First-principles data

Ba$_{3}$Ir$_{2}$H$_{12}$ [P$\bar{3}$m1] by HSE06 => computed direct gap E$_{g}$^dir 4.49 eV, computed E$_{g}$^SOC 4.09 eV, computed direct band gap with SOC 4.15 eV
C$_{14}$H$_{10}$Cl$_{3}$NO$_{4}$ [C2] by r2SCAN+rVV10 => computed direct gap E$_{g}$^dir 3.35 eV
PbInTiBr$_{6}$ [P1] by r2SCAN+U+rVV10 => computed direct gap E$_{g}$^dir 1.45 eV, computed E$_{g}$^SOC 1.39 eV
monoclinic Cr$_{3}$S$_{4}$ by HSE06 => computed direct gap E$_{g}$^dir 0.69 eV